Calculated properties

Formula, System, Functional, Remark, Result
"clean (010)-oriented NiSi surface (Pnma convention, b shorter than a and c)", "Cl atom (bonded to Ge, and to Si of the surface) of intact adsorbed GeCl4, coverage 0.89 per nm²", r2SCAN ΔSCF on r2SCAN+rVV10 geometries, "not checked against measurements; the thin slab distorts; the surface is metastable, as it has a lower form; partly dissociated, with a bond stretched by over 18%; at best metastable, as a reacted form is lower", "Cl 2p3/2 binding energy shift relative to Cl bonded to Ge in gas-phase GeCl4 (work function of the adsorbate-free surface added) -2.67 eV; Cl 2p3/2 BE shift, initial-state part (adsorbate-free surface WF added, reference: Cl bonded to Ge in gas-phase GeCl4) 0.21 eV; electronic relaxation part of the work-function-corrected chlorine 2p3/2 XPS shift vs. Cl attached to Ge in GeCl4 vapour (Φ of the adsorbate-free surface added) -2.88 eV"
bare Ta(110) slab, "Cl atom (bonded to 3 Ta of the surface; one of 3 alike) of reacted SiCl4 (split into ClSi (on Ta) and 3 × Cl (on Ta)), coverage 0.81 per nm²", PBEsol ΔSCF on r2SCAN+rVV10 geometries, not checked against measurements; other products may be lower, Cl 2p3/2 binding energy shift relative to Cl bonded to Si in gas-phase SiCl4 (work function of the adsorbate-free surface added) -2.12 eV
bare Pt(111) slab, "Cl atom (in Cl3Si; bonded to Si, and to Pt of the surface) of reacted SiHCl3 (split into Cl3Si (on Pt) and H (on Pt)), coverage 0.94 per nm²", PBEsol ΔSCF on r2SCAN+rVV10 geometries, not checked against measurements; other products may be lower, Cl 2p3/2 binding energy shift relative to Cl bonded to Si in gas-phase SiHCl3 (work function of the adsorbate-free surface added) -2.09 eV
bare Nb(110) slab, "Cl atom (bonded to 3 Nb of the surface) of the adsorbed product of the step MoCl5 → MoCl4* + Cl*, coverage 0.81 per nm²", r2SCAN ΔSCF on r2SCAN+rVV10 geometries, not checked against measurements; the product may have lower forms, "Cl 2p3/2 binding energy shift relative to Cl bonded to H in gas-phase HCl (work function of the adsorbate-free surface added) -3.29 eV; Cl 2p3/2 BE shift, initial-state part (adsorbate-free surface WF added, reference: Cl bonded to H in gas-phase HCl) 0.89 eV; electronic relaxation part of the work-function-corrected chlorine 2p3/2 XPS shift vs. Cl attached to H in HCl vapour (Φ of the adsorbate-free surface added) -4.18 eV"
bare Ir(111) slab, "Cl atom (in Cl3Ti; bonded to Ti) of the adsorbed product of the step TiCl4 → TiCl3* + Cl*, coverage 0.98 per nm²", PBEsol ΔSCF on r2SCAN+rVV10 geometries, not checked against measurements; the product may have lower forms, Cl 2p3/2 binding energy shift relative to Cl bonded to Ti in gas-phase TiCl4 (work function of the adsorbate-free surface added) -2.24 eV
TiN(111) slab capped by a complete layer of NH in place of the next N plane, "Cl atom (no bond to the surface; accepting 3 H bonds from N) of reacted HCl (split into Cl (with no bond to the surface) and H (on N)), coverage 1.08 per nm²", PBEsol ΔSCF on r2SCAN+rVV10 geometries, not checked against measurements; an idealized termination; other products may be lower, Cl 2p3/2 binding energy shift relative to Cl bonded to H in gas-phase HCl (work function of the adsorbate-free surface added) -7.74 eV
amorphous HfO2 with 6.7 F per nm², "Cl atom (bonded to Ta, and to Hf of the surface; one of 2 alike) of intact adsorbed TaCl5, coverage 0.84 per nm²", HSE06 ΔSCF on r2SCAN+rVV10 geometries, "not checked against measurements; one small patch, and a learned potential made the glass; the surface is metastable, as it has a lower form", "Cl 2p3/2 core-electron binding-energy shift relative to molecular TaCl5 in the gas phase, Cl bound to Ta, mean over 5 atoms -0.60 eV"
bare NiAl(110), "Cl atom (bonded to W, and to Al of the surface; Cl-W 2.43 Å, Cl-surface Al 2.34 Å; one of 2 alike) of intact adsorbed WOCl4, coverage 1.08 per nm²", RPBE ΔSCF on r2SCAN+rVV10 geometries, "not checked against measurements; partly dissociated, with a bond stretched by over 18%", Cl 2p3/2 binding energy shift relative to Cl bonded to W in gas-phase WOCl4 (work function of the adsorbate-free surface added) -2.31 eV
clean amorphous Al2O3 surface, "Cl atom (bonded to B) of intact adsorbed BCl3, coverage 0.90 per nm²", r2SCAN ΔSCF on r2SCAN+rVV10 geometries, "not checked against measurements; one small patch, and a learned potential made the glass; at best metastable, as a reacted form is lower; a bond of the surface opens", "Cl 2p3/2 binding energy shift relative to Cl bonded to B in gas-phase BCl3 -1.69 eV; Cl 2p3/2 CLS in the initial-state approximation, relative to Cl bonded to B in isolated BCl3 molecules -0.78 eV; final-state contribution to the Cl 2p3/2 core-level shift relative to Cl bonded to B in gas-phase BCl3 -0.91 eV"
"Si(100)-(2×1):H,OH with one of each on every dimer and all OH along the same edge of the row", "Cl atom (bonded to Nb; Cl-Nb 2.27 Å) of intact adsorbed NbCl5, coverage 0.85 per nm²", PBEsol ΔSCF on r2SCAN+rVV10 geometries, "not checked against measurements; the surface is metastable, as it has a lower form; less sure, as electrons probably drifted into a level that the hole pulls down", "Cl 2p3/2 core-electron binding-energy shift relative to molecular NbCl5 in the gas phase, Cl bound to Nb, mean over 5 atoms -2.22 eV"
bare Cu(100) slab, "Cl atom (in Cl2HSi; bonded to Si, and to Cu of the surface) of reacted SiHCl3 (split into Cl2HSi (on Cu) and Cl (on Cu)), coverage 0.99 per nm²", PBEsol ΔSCF on r2SCAN+rVV10 geometries, not checked against measurements; other products may be lower, Cl 2p3/2 binding energy shift relative to Cl bonded to Si in gas-phase SiHCl3 (work function of the adsorbate-free surface added) -2.96 eV
bare (010) face of beta-Ga2O3, "Cl atom (bonded to 2 Ga of the surface) of reacted HfCl4 (split into Cl3Hf (on Ga and O) and Cl (on Ga)), coverage 0.73 per nm²", PBEsol ΔSCF on r2SCAN+rVV10 geometries, "not checked against measurements; the surface is metastable, as it has a lower form; other products may be lower", Cl 2p3/2 binding energy shift relative to Cl bonded to Hf in gas-phase HfCl4 -0.52 eV
OH-terminated AlN(0001) with H2O replacing OH on one in four of the top Al atoms, "Cl atom (bonded to Si; accepting 2 H bonds from O; one of 2 alike) of intact adsorbed SiH2Cl2, coverage 1.00 per nm²", HSE06 ΔSCF on r2SCAN+rVV10 geometries, "not checked against measurements; the slab has an unscreened polarization field; the surface is metastable, as it has a lower form; at best metastable, as a reacted form is lower; a bond of the surface opens", Cl 2p3/2 binding energy shift relative to Cl bonded to Si in gas-phase SiH2Cl2 -3.31 eV
a-SiO2 functionalized with OH at 4.1 groups/nm², "Cl atom (in Cl2Mo; bonded to Mo; Cl-Mo 2.27 Å) of the adsorbed product of the step O-H* + (O)2MoCl3* → (O)3MoCl2* + HCl (earlier: MoCl5 binds at O-H and loses Cl as HCl, then the grafted group loses Cl as HCl to another O-H), coverage 0.69 per nm²", r2SCAN ΔSCF on r2SCAN+rVV10 geometries, "not checked against measurements; one small patch, and a learned potential made the glass; the surface is metastable, as it has a lower form; the product may have lower forms", "Cl 2p3/2 binding energy shift relative to Cl bonded to H in gas-phase HCl -2.61 eV; Cl 2p3/2 CLS in the initial-state approximation, relative to Cl bonded to H in isolated HCl molecules -0.11 eV; final-state contribution to the Cl 2p3/2 core-level shift relative to Cl bonded to H in gas-phase HCl -2.50 eV"
bare Co(0001), "Cl atom (bonded to Al, and to 2 Co of the surface) of intact adsorbed AlMe2Cl, coverage 1.19 per nm²", RPBE ΔSCF on r2SCAN+rVV10 geometries, "not checked against measurements; partly dissociated, with a bond stretched by over 18%; at best metastable, as a reacted form is lower", "core-level Cl 2p3/2 binding-energy shift (relative to Cl bonded to Al in gaseous AlMe2Cl, after adding the adsorbate-free surface's work function) -1.71 eV"
"(111) facet of In2O3 in the bixbyite structure, hydroxylated to 3.4 bridging OH per nm²", "Cl atom (in AlCl2; bonded to Al; accepting an H bond from O) of the adsorbed product of the step O-H* + AlCl3 → O-AlCl2* + HCl, coverage 0.56 per nm²", PBEsol ΔSCF on r2SCAN+rVV10 geometries, not checked against measurements; the product may have lower forms, Cl 2p3/2 binding energy shift relative to Cl bonded to Al in gas-phase AlCl3 -2.78 eV